Relaxed structures from a DFT study of S on P's site next to a vacancy of Ga in GaP (F-43m)

They can include metastable forms and reference structures, such as a clean host or a free molecule. Learned potentials proposed many of the starting structures, and made any amorphous part.

A periodic cell (Ga127P127S, net moment 2 μB), relaxed in r2SCAN:
255
Lattice="-10.9039 10.9039 10.9039 10.9039 -10.9039 10.9039 10.9039 10.9039 -10.9039" pbc="T T T"
P 12.265 9.54 -9.541
Ga 8.177 10.904 -8.175
P 9.54 9.541 -6.815
P 6.813 12.268 -6.813
Ga 8.179 8.171 -5.455
Ga 13.625 8.175 -5.456
Ga 5.451 10.903 -5.451
Ga 10.9 10.903 -5.451
Ga 8.172 13.63 -5.447
P 17.714 4.09 -4.09
P 4.092 6.814 -4.089
P 9.547 6.797 -4.107
P 14.989 6.813 -4.091
P 6.814 9.538 -4.089
P 4.086 12.267 -4.088
P 9.535 12.266 -4.085
P 6.806 14.993 -4.08
P 4.087 17.718 -4.085
Ga 16.36 2.728 -2.72
Ga 8.181 5.449 -2.737
Ga 13.625 5.44 -2.741
Ga 2.727 5.458 -2.723
Ga 5.45 8.179 -2.724
Ga 10.904 8.168 -2.737
Ga 2.721 10.908 -2.722
Ga 8.171 10.902 -2.722
Ga 5.436 13.629 -2.713
Ga 2.721 16.354 -2.718
P 1.363 1.364 -1.364
P 12.266 1.363 -1.361
P 17.72 1.363 -1.36
P 4.095 4.089 -1.37
P 9.541 4.088 -1.366
P 14.991 4.09 -1.365
P 1.363 6.824 -1.355
P 6.817 6.813 -1.368
P 12.268 6.807 -1.371
P 4.085 9.544 -1.36
P 9.54 9.534 -1.369
P 6.804 12.265 -1.354
P 4.066 14.986 -1.342
Ga 0.001 0 0.001
Ga 10.902 0 0.002
Ga 16.356 0.002 0.005
Ga 2.729 2.726 -0.004
Ga 8.178 2.726 -0.003
Ga 13.629 2.728 0.002
Ga -0.001 5.455 0.001
Ga 5.452 5.453 -0.003
Ga 10.903 5.452 -0.002
Ga 2.721 8.193 0.013
Ga 8.175 8.178 -0.003
Ga 5.433 10.909 0.014
Ga 10.903 10.9 -0.004
Ga -0.011 10.96 0.037
Ga 8.172 13.63 0.002
Ga 2.66 13.65 0.045
Ga 0.001 16.337 0.019
Ga 5.438 16.352 0.004
Ga 2.721 19.074 0.002
P 12.264 -1.363 1.365
P 17.718 -1.361 1.364
P -1.364 1.363 1.364
P 4.091 1.362 1.359
P 9.537 1.361 1.363
P 14.991 1.365 1.365
P 1.363 4.089 1.361
P 6.814 4.089 1.361
P 12.267 4.092 1.364
P -1.363 6.819 1.365
P 4.086 6.817 1.363
P 9.539 6.816 1.361
P 6.81 9.543 1.362
P 12.267 9.539 1.359
P 1.354 9.565 1.381
P 4.06 12.277 1.38
P 9.539 12.266 1.361
P -1.33 12.351 1.394
P 1.253 14.944 1.412
P 6.808 14.991 1.365
P 4.065 17.698 1.37
Ga 10.9 -2.727 2.728
Ga 2.725 -0.001 2.724
Ga 8.172 -0.005 2.726
Ga 13.629 0 2.728
Ga -0.001 2.726 2.727
Ga 5.451 2.725 2.724
Ga 10.903 2.726 2.727
Ga 16.355 2.729 2.728
Ga -2.726 5.455 2.726
Ga 2.725 5.451 2.725
Ga 8.178 5.451 2.724
Ga 13.633 5.457 2.727
Ga 0.001 8.181 2.728
Ga 5.456 8.173 2.724
Ga 10.904 8.178 2.724
Ga 8.177 10.904 2.725
Ga -2.686 10.96 2.717
Ga 5.445 13.627 2.729
Ga -2.709 16.341 2.721
Ga 2.659 16.311 2.707
Ga -0.007 19.077 2.722
Ga 2.74 10.888 2.756
P -1.328 14.962 4.005
P 12.265 -4.088 4.09
P 4.087 -1.364 4.09
P 9.535 -1.366 4.09
P 14.993 -1.364 4.09
P 1.362 1.362 4.089
P 6.813 1.362 4.088
P 12.266 1.363 4.091
P -1.367 4.089 4.091
P 4.087 4.087 4.087
P 9.54 4.088 4.089
P 14.995 4.094 4.09
P -4.081 6.825 4.091
P 1.362 6.813 4.09
P 6.816 6.813 4.089
P 12.267 6.816 4.088
P 4.1 9.529 4.106
P 9.541 9.542 4.087
P -1.345 9.564 4.083
P -4.088 12.27 4.087
S 1.373 12.251 4.106
P 6.814 12.267 4.089
P 4.06 14.976 4.08
P -4.085 17.715 4.085
P 1.36 17.718 4.086
Ga -2.714 8.193 5.449
Ga -5.45 10.908 5.449
Ga -2.686 13.641 5.397
Ga -0.011 16.32 5.397
Ga 5.433 16.343 5.447
Ga -5.444 16.354 5.449
Ga 10.903 -5.448 5.456
Ga 8.171 -2.73 5.454
Ga 13.63 -2.726 5.453
Ga 5.451 -0.001 5.453
Ga 10.9 -0.001 5.453
Ga 2.725 2.725 5.452
Ga 8.177 2.724 5.452
Ga 13.629 2.729 5.454
Ga 5.452 5.448 5.451
Ga -5.45 5.458 5.455
Ga -0.002 5.451 5.453
Ga 10.904 5.452 5.453
Ga 2.731 8.163 5.458
Ga 8.181 8.177 5.45
Ga 0.03 10.885 5.472
Ga 5.465 10.899 5.458
Ga 2.741 13.6 5.468
P 12.267 -6.811 6.818
P 9.54 -4.082 6.822
P 1.363 -1.364 6.814
P 6.814 -1.362 6.818
P 12.266 -1.362 6.816
P 4.089 1.363 6.816
P 9.539 1.363 6.815
P 1.36 4.087 6.815
P 6.814 4.088 6.813
P 12.265 4.089 6.817
P -1.365 6.817 6.815
P 4.092 6.807 6.82
P 9.541 6.816 6.813
P -4.088 9.543 6.813
P 1.379 9.527 6.83
P 6.821 9.537 6.819
P -6.815 12.267 6.814
P -1.346 12.273 6.792
P 4.099 12.251 6.827
P -4.07 14.987 6.795
P 1.354 14.975 6.792
Ga 10.904 -8.176 8.178
Ga 8.175 -5.449 8.178
Ga 5.45 -2.727 8.178
Ga 10.904 -2.713 8.189
Ga 2.726 -0.001 8.179
Ga 8.179 0.004 8.185
Ga -0.004 2.725 8.179
Ga 5.453 2.728 8.18
Ga 10.897 2.731 8.183
Ga 2.723 5.447 8.18
Ga -2.731 5.452 8.18
Ga 8.175 5.454 8.175
Ga -5.452 8.178 8.179
Ga -0.004 8.171 8.185
Ga 5.453 8.176 8.18
Ga 10.902 8.176 8.18
Ga -8.178 10.903 8.178
Ga -2.715 10.907 8.163
Ga 2.731 10.898 8.193
Ga 8.181 10.906 8.18
Ga -5.441 13.629 8.166
Ga 0.001 13.628 8.176
P 9.539 -6.812 9.541
P 6.817 -4.083 9.544
P 4.092 -1.362 9.542
P 1.361 1.362 9.541
P 6.818 1.368 9.545
P 12.264 1.367 9.542
P -1.367 4.089 9.542
P 4.086 4.088 9.541
P 9.533 4.099 9.534
P -4.096 6.812 9.545
P 1.362 6.812 9.544
P 6.813 6.816 9.54
P 12.26 6.811 9.545
P -6.817 9.538 9.542
P -1.365 9.542 9.54
P 4.092 9.537 9.549
P 9.541 9.544 9.54
P -4.082 12.265 9.532
P 9.546 -1.343 9.56
Ga 8.178 -8.176 10.906
Ga 5.452 -5.448 10.903
Ga 2.727 -2.729 10.899
Ga 8.181 -2.714 10.908
Ga 5.459 0.004 10.906
Ga 2.726 2.724 10.905
Ga 8.194 2.731 10.918
Ga -0.003 5.45 10.906
Ga 5.448 5.454 10.903
Ga -2.731 8.177 10.904
Ga 2.723 8.177 10.909
Ga 8.176 8.181 10.903
Ga -5.45 10.902 10.899
P 6.814 -6.812 12.267
P 4.095 -4.081 12.268
P 6.835 -1.342 12.274
P 4.09 1.364 12.267
P 1.362 4.088 12.268
P 6.809 4.098 12.259
P -1.367 6.814 12.267
P 4.086 6.815 12.268
P 9.533 6.821 12.257
P -4.098 9.533 12.267
Ga 5.463 -2.713 13.631
Ga 2.727 0 13.628
Ga -0.001 2.726 13.631
Ga 5.457 2.731 13.625
Ga -2.731 5.451 13.63
Ga 2.726 5.452 13.632
Ga -5.468 8.165 13.631
Ga 5.454 8.176 13.629
P 4.089 -1.361 14.993
P 1.363 1.363 14.993
P -1.365 4.092 14.994
P 4.09 4.089 14.993
P -4.1 6.806 14.995
Ga 2.726 -2.726 16.357
Ga 0 0 16.356
Ga -2.727 2.728 16.356
Ga 2.726 2.729 16.356
P 1.362 -1.364 17.72
P -1.363 1.365 17.718

A periodic cell (Ga127P127S), relaxed in r2SCAN:
255
Lattice="-10.9039 10.9039 10.9039 10.9039 -10.9039 10.9039 10.9039 10.9039 -10.9039" pbc="T T T"
Ga 8.207 10.869 -8.182
P 12.089 6.925 -6.927
P 6.811 6.806 -6.807
P 9.534 9.519 -6.792
P 6.83 12.254 -6.818
Ga 10.942 5.493 -5.494
Ga 16.336 5.455 -5.455
Ga 13.538 8.126 -5.523
Ga 5.459 10.899 -5.454
Ga 10.908 10.872 -5.461
Ga 8.181 13.624 -5.453
Ga 5.45 5.448 -5.449
Ga 8.191 8.156 -5.448
P 6.815 4.087 -4.087
P 12.259 4.095 -4.096
P 17.711 4.093 -4.093
P 4.087 6.816 -4.089
P 9.545 6.797 -4.084
P 14.962 6.824 -4.116
P 6.818 9.538 -4.089
P 12.27 9.529 -4.092
P 4.092 12.266 -4.09
P 9.543 12.259 -4.095
P 6.815 14.99 -4.09
Ga 5.454 2.728 -2.728
Ga 10.905 2.731 -2.732
Ga 16.355 2.727 -2.727
Ga 8.18 5.45 -2.724
Ga 13.626 5.452 -2.738
Ga 5.453 8.175 -2.725
Ga 10.897 8.175 -2.732
Ga 2.726 10.904 -2.726
Ga 8.179 10.901 -2.727
Ga 5.45 13.632 -2.724
Ga 2.723 16.367 -2.713
P 1.38 1.38 -1.38
P 6.82 1.366 -1.367
P 12.266 1.364 -1.364
P 17.72 1.362 -1.362
P 4.093 4.097 -1.367
P 9.542 4.087 -1.36
P 14.99 4.09 -1.367
P 6.816 6.815 -1.361
P 12.266 6.814 -1.366
P 4.089 9.542 -1.363
P 9.54 9.541 -1.362
P 1.364 12.268 -1.361
P 6.813 12.268 -1.364
P 4.084 14.995 -1.359
P 1.356 17.736 -1.343
Ga 0.033 0.022 -0.022
Ga 5.463 0.005 -0.005
Ga 10.904 0.001 -0.001
Ga 16.356 -0.001 0
Ga 2.731 2.741 -0.006
Ga 8.181 2.727 0.001
Ga 13.629 2.727 -0.003
Ga 16.357 5.447 -0.004
Ga 5.453 5.456 0.001
Ga 10.905 5.453 -0.002
Ga 2.724 8.179 0
Ga 8.177 8.18 0.001
Ga 13.627 8.175 -0.003
Ga 5.45 10.905 0.002
Ga 2.721 13.634 0.008
Ga 8.169 13.636 0.002
Ga 0.003 16.366 0.034
Ga 5.427 16.372 0.011
S 1.36 -1.347 1.347
P 4.095 1.372 1.347
P 6.813 -1.363 1.363
P 12.267 -1.363 1.363
P 17.718 -1.364 1.364
P -1.343 1.347 1.364
P 9.541 1.362 1.365
P 14.993 1.363 1.362
P 1.362 4.092 1.362
P 6.815 4.09 1.363
P 12.266 4.088 1.363
P 4.088 6.817 1.364
P 9.541 6.815 1.363
P 14.994 6.811 1.361
P 1.362 9.542 1.362
P 6.813 9.542 1.364
P -1.364 12.265 1.363
P 4.087 12.268 1.364
P 1.366 14.995 1.374
P 6.8 15.003 1.363
P -1.365 17.699 1.391
P 4.052 17.733 1.381
Ga 5.441 -2.723 2.723
Ga 10.903 -2.725 2.725
Ga 16.361 -2.731 2.731
Ga 2.738 0.009 2.697
Ga 8.176 0 2.726
Ga 13.631 0 2.727
Ga 0.002 2.727 2.726
Ga 5.454 2.729 2.727
Ga 10.904 2.726 2.727
Ga 16.363 2.718 2.722
Ga 13.632 5.448 2.724
Ga -2.727 5.451 2.725
Ga 2.725 5.454 2.727
Ga 8.178 5.453 2.727
Ga -0.002 8.179 2.725
Ga 5.451 8.18 2.728
Ga 10.902 8.179 2.725
Ga 2.724 10.906 2.729
Ga 8.171 10.911 2.727
Ga -0.007 13.635 2.729
Ga 5.431 13.648 2.729
Ga -2.712 16.352 2.746
Ga 2.635 16.425 2.778
P 6.805 -4.087 4.087
P 12.266 -4.087 4.087
P 4.052 -1.381 4.074
P 9.538 -1.363 4.09
P 14.994 -1.363 4.088
P 1.356 1.343 4.071
P 6.807 1.358 4.089
P 12.267 1.365 4.092
P -1.363 4.088 4.088
P 4.087 4.088 4.089
P 9.538 4.087 4.09
P 14.998 4.084 4.089
P -4.09 6.814 4.089
P 1.363 6.816 4.091
P 6.814 6.815 4.09
P 12.266 6.812 4.088
P -1.363 9.541 4.089
P 4.09 9.542 4.093
P 9.537 9.543 4.088
P -4.088 12.265 4.089
P 1.362 12.269 4.089
P 6.804 12.277 4.088
P -1.36 14.987 4.107
P 4.059 15.018 4.08
Ga 10.9 -5.448 5.448
Ga 8.17 -2.727 5.449
Ga 5.427 -0.011 5.435
Ga 2.724 2.713 5.441
Ga 13.63 -2.725 5.451
Ga 10.903 0.001 5.453
Ga 8.173 2.723 5.452
Ga 13.631 2.728 5.456
Ga -5.452 5.45 5.453
Ga -0.001 5.451 5.453
Ga 5.452 5.451 5.454
Ga 10.903 5.451 5.453
Ga -2.726 8.177 5.451
Ga 2.728 8.18 5.456
Ga 8.178 8.179 5.453
Ga 0.001 10.906 5.451
Ga 5.453 10.908 5.457
Ga -2.724 13.627 5.454
Ga 2.722 13.642 5.451
Ga 8.171 13.633 5.452
P 12.266 -6.81 6.81
P 9.536 -4.088 6.813
P 6.8 -1.363 6.804
P 12.266 -1.362 6.815
P 4.084 1.359 6.812
P 9.538 1.365 6.817
P 1.364 4.082 6.808
P 6.815 4.09 6.818
P 12.268 4.095 6.822
P -6.817 6.815 6.817
P -1.365 6.814 6.817
P 4.095 6.815 6.821
P 9.541 6.816 6.816
P -4.089 9.541 6.814
P 1.363 9.541 6.816
P 6.822 9.543 6.822
P -1.362 12.264 6.817
P 4.087 12.27 6.814
Ga 10.901 -8.169 8.169
Ga 8.171 -5.452 8.175
Ga 13.627 -5.448 8.176
Ga 5.43 -2.729 8.16
Ga 10.9 -2.725 8.175
Ga 2.721 -0.008 8.173
Ga 8.169 -0.002 8.171
Ga 0.002 2.722 8.176
Ga 5.45 2.724 8.175
Ga 10.905 2.728 8.183
Ga 2.727 5.448 8.176
Ga -2.731 5.452 8.181
Ga 8.182 5.453 8.184
Ga -5.45 8.177 8.175
Ga 0 8.177 8.178
Ga 5.46 8.181 8.187
Ga 10.906 8.178 8.177
Ga -2.723 10.902 8.177
Ga 2.726 10.906 8.177
Ga 8.188 10.905 8.188
P 9.539 -6.814 9.539
P 6.804 -4.088 9.531
P 12.264 -4.087 9.54
P 4.087 -1.364 9.539
P 9.535 -1.363 9.536
P 1.364 1.361 9.54
P 6.813 1.364 9.54
P -1.366 4.087 9.539
P 4.092 4.09 9.542
P 9.544 4.096 9.549
P -4.097 6.815 9.546
P 1.363 6.812 9.539
P -1.363 9.539 9.542
P 4.089 9.542 9.541
P -6.809 9.557 9.532
P 6.831 6.819 9.555
P 9.561 9.539 9.557
Ga 8.188 -8.188 10.903
Ga 10.901 -5.45 10.902
Ga 8.17 -2.727 10.897
Ga -0.004 0.002 10.904
Ga 5.45 -0.002 10.902
Ga 10.9 0 10.901
Ga 2.726 2.726 10.903
Ga 8.179 2.727 10.906
Ga -0.001 5.451 10.903
Ga 5.459 5.454 10.908
Ga -8.167 8.206 10.896
Ga -2.728 8.178 10.904
Ga 2.727 8.176 10.904
Ga 8.209 8.18 10.942
P 6.822 -6.822 12.264
P 9.537 -4.088 12.264
P 1.362 -1.363 12.265
P 6.813 -1.365 12.265
P -1.369 1.368 12.267
P 4.089 1.363 12.266
P 1.362 4.089 12.266
P 6.818 4.089 12.27
P -1.366 6.814 12.267
P 4.091 6.815 12.267
Ga 5.45 -2.728 13.628
Ga 2.724 0 13.629
Ga 8.177 -0.001 13.628
Ga -0.004 2.728 13.629
Ga 5.453 2.724 13.633
Ga -2.734 5.455 13.631
Ga 2.726 5.452 13.628
P 4.088 -1.365 14.991
P 1.36 1.364 14.991
P -1.368 4.091 14.992
P 4.087 4.089 14.992
Ga 2.725 -2.727 16.354
Ga -0.003 0.001 16.354
Ga 5.453 -0.002 16.352
Ga 2.724 2.728 16.351
P 1.362 -1.362 17.716
P -1.365 1.365 17.718
P 4.092 1.367 17.711
Ga 2.731 0.006 19.067

A periodic cell (Ga127P127S), relaxed in HSE06:
255
Lattice="-10.9302 10.9302 10.9302 10.9302 -10.9302 10.9302 10.9302 10.9302 -10.9302" pbc="T T T"
P 12.105 6.959 -6.959
P 6.825 6.822 -6.822
P 9.512 9.592 -6.764
P 6.842 12.29 -6.833
Ga 5.461 5.458 -5.458
Ga 10.989 5.512 -5.512
Ga 16.377 5.466 -5.466
Ga 13.568 8.126 -5.543
Ga 5.471 10.926 -5.465
Ga 8.2 8.158 -5.44
P 6.834 4.096 -4.096
P 12.291 4.104 -4.103
P 4.098 6.832 -4.097
P 9.577 6.808 -4.092
P 15.002 6.84 -4.124
P 12.308 9.545 -4.101
P 6.833 9.561 -4.094
P 4.103 12.296 -4.098
Ga 5.469 2.734 -2.733
Ga 10.935 2.738 -2.738
Ga 16.395 2.734 -2.734
Ga 2.731 5.469 -2.733
Ga 8.204 5.461 -2.729
Ga 13.663 5.464 -2.745
Ga 5.464 8.194 -2.726
Ga 10.926 8.196 -2.736
Ga 2.734 10.931 -2.731
Ga 8.201 10.928 -2.73
Ga 5.464 13.665 -2.729
Ga 2.734 16.405 -2.72
P 1.385 1.385 -1.385
P 6.838 1.369 -1.369
P 12.296 1.367 -1.366
P 17.764 1.365 -1.365
P 4.104 4.106 -1.37
P 9.567 4.095 -1.362
P 15.029 4.1 -1.368
P 1.365 6.833 -1.366
P 6.835 6.83 -1.364
P 12.298 6.83 -1.369
P 4.099 9.565 -1.364
P 9.565 9.564 -1.363
P 1.369 12.298 -1.363
P 6.832 12.297 -1.366
P 4.096 15.031 -1.36
P 1.366 17.781 -1.348
Ga 0.038 0.023 -0.023
Ga 5.479 0.004 -0.004
Ga 10.932 0 0
Ga 16.393 0.002 -0.002
Ga 2.74 2.747 -0.005
Ga 8.203 2.733 0.002
Ga 13.663 2.734 -0.003
Ga -0.001 5.468 0
Ga 5.468 5.469 0.002
Ga 10.934 5.466 -0.002
Ga 2.732 8.198 0.002
Ga 8.198 8.199 0.002
Ga 13.662 8.194 -0.003
Ga 5.465 10.932 0.003
Ga 2.73 13.667 0.011
Ga 0.026 16.386 0.018
Ga 5.44 16.412 0.014
S 1.37 -1.342 1.343
P 6.831 -1.367 1.367
P 12.298 -1.367 1.367
P 17.757 -1.366 1.366
P -1.343 1.354 1.364
P 4.107 1.374 1.352
P 9.565 1.364 1.369
P 15.029 1.367 1.366
P 1.368 4.102 1.366
P 6.833 4.099 1.367
P 12.297 4.098 1.367
P 4.099 6.833 1.368
P 9.565 6.831 1.367
P 1.366 9.565 1.367
P 6.831 9.565 1.368
P -1.365 12.294 1.367
P 4.099 12.297 1.369
P 1.378 15.032 1.385
P 6.818 15.039 1.368
P 4.062 17.774 1.389
Ga 5.455 -2.73 2.73
Ga 10.929 -2.732 2.732
Ga 16.398 -2.738 2.738
Ga 2.749 0.004 2.705
Ga 8.197 -0.001 2.734
Ga 13.664 0 2.734
Ga 19.14 -0.013 2.715
Ga 0.004 2.736 2.734
Ga 5.469 2.734 2.734
Ga 10.932 2.732 2.734
Ga 16.4 2.73 2.73
Ga -2.732 5.465 2.732
Ga 2.734 5.467 2.735
Ga 8.2 5.465 2.734
Ga 13.665 5.463 2.731
Ga -0.001 8.198 2.732
Ga 5.465 8.2 2.735
Ga 10.93 8.198 2.732
Ga -2.732 10.928 2.731
Ga 2.732 10.933 2.737
Ga 8.192 10.937 2.734
Ga -0.004 13.666 2.734
Ga 5.445 13.681 2.739
Ga -2.73 16.371 2.773
Ga 2.638 16.473 2.804
P 6.822 -4.098 4.098
P 12.297 -4.098 4.098
P 4.062 -1.389 4.087
P 9.562 -1.367 4.1
P 15.031 -1.367 4.1
P 1.366 1.348 4.079
P 6.824 1.36 4.1
P 12.298 1.368 4.103
P -1.364 4.099 4.099
P 4.099 4.097 4.099
P 9.563 4.096 4.101
P 15.033 4.096 4.1
P -4.098 6.83 4.099
P 1.367 6.832 4.101
P 6.832 6.831 4.1
P 12.297 6.829 4.098
P -1.365 9.564 4.1
P 4.101 9.565 4.103
P 9.561 9.566 4.098
P -4.095 12.295 4.1
P 1.367 12.3 4.101
P 6.823 12.306 4.097
P -1.353 15.023 4.123
P 4.072 15.054 4.09
Ga 5.44 -0.014 5.449
Ga 10.927 -5.462 5.462
Ga 8.19 -2.734 5.462
Ga 13.663 -2.732 5.466
Ga 0.026 -0.017 5.475
Ga 10.93 0 5.466
Ga -2.727 2.729 5.465
Ga 2.734 2.721 5.456
Ga 8.194 2.728 5.465
Ga 13.665 2.734 5.47
Ga -5.463 5.463 5.466
Ga 0.001 5.465 5.468
Ga 5.467 5.464 5.467
Ga 10.931 5.463 5.466
Ga -2.731 8.197 5.465
Ga 2.735 8.199 5.468
Ga 8.199 8.198 5.466
Ga -5.462 10.928 5.462
Ga 0.003 10.932 5.464
Ga 5.468 10.934 5.47
Ga -2.726 13.66 5.469
Ga 2.733 13.675 5.466
Ga 8.192 13.666 5.465
P 6.826 -6.828 6.828
P 12.297 -6.827 6.827
P 9.561 -4.098 6.83
P 6.818 -1.367 6.822
P 12.297 -1.366 6.832
P -1.362 1.361 6.829
P 4.096 1.361 6.829
P 9.562 1.366 6.833
P -4.097 4.096 6.832
P 1.369 4.091 6.826
P 6.833 4.099 6.835
P 12.299 4.105 6.839
P -6.831 6.832 6.833
P -1.367 6.83 6.835
P 4.103 6.831 6.835
P 9.566 6.831 6.832
P -4.097 9.564 6.832
P 1.367 9.563 6.833
P 6.84 9.566 6.838
P -6.826 12.3 6.824
P -1.363 12.293 6.835
P 4.099 12.299 6.831
Ga 10.928 -8.188 8.189
Ga 8.192 -5.464 8.195
Ga 5.445 -2.739 8.179
Ga 10.927 -2.732 8.196
Ga 2.73 -0.011 8.194
Ga 8.189 -0.003 8.191
Ga 0.003 2.731 8.2
Ga 5.464 2.729 8.195
Ga 10.933 2.731 8.2
Ga -2.736 5.465 8.202
Ga 2.735 5.461 8.196
Ga 8.203 5.465 8.202
Ga -5.461 8.196 8.196
Ga 0.001 8.197 8.199
Ga 5.47 8.201 8.201
Ga 10.934 8.196 8.194
Ga -2.727 10.928 8.198
Ga 2.733 10.933 8.197
Ga 8.208 10.933 8.205
P 9.564 -6.83 9.562
P 6.823 -4.097 9.555
P 4.099 -1.369 9.564
P 9.56 -1.366 9.56
P 1.369 1.363 9.563
P 6.832 1.366 9.564
P -1.368 4.098 9.564
P 4.103 4.099 9.565
P 9.568 4.102 9.569
P -4.106 6.831 9.571
P 1.368 6.828 9.563
P 6.842 6.833 9.571
P -6.824 9.579 9.556
P -1.365 9.561 9.566
P 4.099 9.564 9.564
P 9.588 9.566 9.576
Ga 8.208 -8.205 10.927
Ga 5.468 -5.469 10.926
Ga 8.192 -2.734 10.924
Ga -0.002 0.002 10.932
Ga 5.465 -0.003 10.929
Ga 10.928 -0.001 10.928
Ga -2.741 2.739 10.934
Ga 2.734 2.731 10.93
Ga 8.201 2.73 10.933
Ga 0 5.465 10.931
Ga 5.471 5.465 10.935
Ga -8.181 8.225 10.927
Ga -2.733 8.197 10.932
Ga 2.734 8.196 10.93
Ga 8.21 8.215 10.944
P 6.84 -6.838 12.295
P 4.101 -4.103 12.295
P 9.561 -4.098 12.295
P 1.366 -1.367 12.296
P 6.831 -1.368 12.296
P -1.371 1.371 12.297
P 4.099 1.364 12.296
P 1.367 4.098 12.296
P 6.833 4.095 12.3
P -1.368 6.83 12.298
P 4.101 6.831 12.297
P 9.513 6.765 12.27
Ga 5.465 -2.735 13.661
Ga 2.732 -0.002 13.662
Ga -0.003 2.734 13.663
Ga 5.464 2.727 13.666
Ga -2.74 5.468 13.665
Ga 2.733 5.464 13.663
P 4.099 -1.368 15.028
P 1.365 1.366 15.027
P -1.37 4.101 15.028
P 4.098 4.097 15.028
Ga 2.734 -2.734 16.393
Ga -0.001 0.001 16.393
Ga 2.731 2.733 16.392
P 1.368 -1.366 17.759
P -1.366 1.368 17.76
Ga 2.74 0.005 19.114
